Calculated properties

According to PBEsol, AgCuAl₂ [#99] (-3% [100] uniaxial strain) has a density of states within about 0.2 eV of the Fermi energy of 0.364 states/eV per atom and a σ (uniaxial, tension positive) of -3.550 GPa.

At the LDA level, MnFeAlAs [#4] (+1% [100] uniaxial strain) shows a density of states within about 0.2 eV of the Fermi energy of 0.826 states/eV per atom, a degree of spin polarisation around EF of -33.42 % and a highest spin magnetic moment among all atomic sites of 1.824 Bohr magnetons.